| formula | symmetry | system | theory | result |
|---|---|---|---|---|
| La5Sn3Cl | P63/mcm | - | BLYP | electronic density of states near the Fermi level (within about 0.4 eV) 0.872 states/eV per atom |
| Ta3WC3 | R3m | - | hybrid DFT (HSE06) | electronic density of states near the Fermi level (within about 0.4 eV) 0.347 states/eV per atom |
| Hf$_5$C$_3$Sn$_2$ | C2/m | - | DFT-PBEsol | electronic density of states near the Fermi level (within about 0.4 eV) 0.270 states/eV per atom |
| Zr$_2$MoRh | P4/mmm | lead-for-molybdenum substitution, 1 in 8 | DFT (r2SCAN) | electronic density of states near the Fermi level (within about 0.4 eV) 0.759 states/eV per atom |
| InAl5N5As | P3m1 | Si substituting for In, 1 in 4 | DFT (r2SCAN) | electronic density of states near the Fermi level (within about 0.4 eV) 0.085 states/eV per atom |
| ordered PdIn$_{0.75}$Al$_{0.25}$ | R3 | - | HISS | electronic density of states near the Fermi level (within about 0.4 eV) 0.224 states/eV per atom |
| YVO$_3$ | Pnma | phosphorus-for-oxygen substitution (5-fold site), 1 in 24 | DFT-PBEsol | electronic density of states near the Fermi level (within about 0.4 eV) 0.461 states/eV per atom; spin polarization near the Fermi level 93.63 %; net magnetic moment of the simulation cell (spin only) 15 Bohr magnetons; max. atomic spin moment m$_s$ 1.561 Bohr magnetons |
| Pd8TaIn7 | Fd-3m | far pair | r2SCAN+SOC | electronic density of states near the Fermi level (within about 0.4 eV) 0.471 states/eV per atom |
| Ti$_4$MoRh$_{11}$ | P4/mmm | middle pair | DFT (r2SCAN) | electronic density of states near the Fermi level (within about 0.4 eV) 0.837 states/eV per atom; binding energy E$_b$ of the defect pair (negative for attraction) 0.174 eV |
| Mg$_2$Ni$_3$B | R$\bar{3}$m | gold-for-nickel substitution, 1 in 12 | MS-PBEl | electronic density of states near the Fermi level (within about 0.4 eV) 0.401 states/eV per atom |
| Sr$_3$PtSn$_3$ | P$\bar{1}$ | germanium-for-tin substitution (next to 1 Pt and 1 Sn), 1 in 12 | DFT-PBEsol | electronic density of states near the Fermi level (within about 0.4 eV) 0.450 states/eV per atom |
| Nb$_5$Si$_3$ | Fmmm | platinum-for-niobium substitution (11-fold site), 1 in 20 | HISS | electronic density of states near the Fermi level (within about 0.4 eV) 0.291 states/eV per atom |